Computed values

[HISS] an N dangling bond (backed by three Al) with S in place of the N near the interface of Al2O3 on Al0.25Ga0.75N(0001), 1.3 Å into the Al0.25Ga0.75N from interface 2, the N face, (000-1), of Al0.25Ga0.75N against Al2O3 (remark: one site in one model; shallow levels aren't counted): defect charge q stable over the whole Al0.25Ga0.75N bandgap = 0.00 e
[HSE06 hybrid DFT] Ga dangling bond (backed by three N) with added F near the interface of SiO2 on the polar faces of Al0.25Ga0.75N, in Al0.25Ga0.75N, 0.5 Å from the metal-polar Al0.25Ga0.75N(0001)/SiO2 interface (no. 1) (remark: one site in one model; shallow levels aren't counted; a lower structure may be missing; the passivant doesn't stay bonded at the defect; the defect moves or rebonds away from this site): defect charge q stable over the whole Al0.25Ga0.75N bandgap = 0.00 e